DFT results

compound; symmetry; case; functional; remark; average volume per atom [Å^3/atom]
Cd2ZnS3; Imm2, no. 44; -; Stillinger-Weber (force field); -; 23.0
In2AlSb3; P3m1; -; DFT (PBE); -; 34.3
LiSbO2; P3m1, no. 156; under an applied pressure of 1 GPa; DFT-LDA; doubtful; 14.1
Co9PtNi2; P4/mmm, no. 123; under biaxial strain of +1.5% in the (001) plane; DFT (PBEsol); -; 10.9
In2Ga3AlN6; Cm, no. 8; -; GFN1-xTB (tight binding); -; 14.1
Zr5C2N3; R-3m, no. 166; -; DFT (PBEsol); -; 12.2
ScNbO4; P-4m2, no. 115; -; revTPSS; -; 10.7
NbMoSe2S2; P3m1, no. 156; under uniaxial strain of -0.5% in the [1-100] direction; PBE+D3(BJ); -; 19.1